At the LDA level, Mn4Ni3Pd [Im-3m] (at a pressure of 12 GPa) shows a magnetic moment of 0.0 μB per atom.
According to revTPSS, sodium chromite [C2/m] ((001) biaxial strain, ε = -4.5%) has a magnetic moment of 0.0 μB per atom.
According to PBE+D3(BJ), vanadium dichloride [C2/m] ((001) biaxial strain, ε = +2.25%) has a magnetic moment of 0.0 μB per atom.
According to GGA-PBEsol, VWN2Se2 [P4/mmm] has a magnetic moment of 0.2 μB per atom.